Computed values

Within r²SCAN+U shifted to the HSE06 gap, BaV2F7 (barium vanadium fluoride) (#14) is found to have a calculated onset above band gap of 0.01 eV, an onset of direct absorption at 10 per μm of 1.04 eV, a direct absorption at 589 nm of 0.00 per μm and an efficiency of an ideal solar cell 0.5 μm thick by direct absorption of 18.1 %.
Within r2SCAN, Ti3Mo2Pt intermetallic (#65) is found to have a resistivity times mean free path along worst axis of 12.9 ×10⁻¹⁶ Ω m².
BiGeF7 (P21) was studied in r2SCAN, where its bulk over shear modulus equals 1.44, its longitudinal sound speed equals 3.84 km/s, its transverse sound speed equals 2.30 km/s, its mean sound speed equals 2.55 km/s, its Debye temperature equals 314 K and its minimum lattice thermal conductivity equals 0.81 W/(m K).
MnCoRh4Ga2 (P4/mmm) was studied in r2SCAN, where its density equals 10.3 g/cm³.
Rb4Cd2PbSn intermetallic (#38) was studied in r2SCAN, where its electrons per atom (filled shells, Rb 4p) equals 6.0, its band centre from the valence band top (filled shells, Rb 4p) equals -12.70 eV, its electrons per atom (filled shells, Cd 4d) equals 10, its band centre from the valence band top (filled shells, Cd 4d) equals -8.90 eV, its electrons per atom (filled shells, Pb 6s) equals 1.8 and its band centre from the valence band top (filled shells, Pb 6s) equals -7.99 eV.
Within r²SCAN+rVV10, LiPaBr4 (C2/m) is found to have a site moments (Pa) of 1.46 μB.
Ca3Pd2Au2 intermetallic (#12) was studied in r2SCAN, where its states at the Fermi level equals 0.39 per eV per atom.
Sc3Co2 (P-3m1) was studied in r2SCAN, where its unscreened plasma energy of free electrons equals 2.56 eV, its lowest plasmon equals 12.71 eV, its sunlight absorbed by an opaque piece equals 46 %, its daylight through a 10 nm film equals 23 % and its mean interband ε2 from 800 to 2500 nm equals 35.